DFT results

formula; symmetry; functional; V/N [Å^3/atom]
GaNi₂Y; P6₃/mmc, hexagonal; r2SCAN; 16.3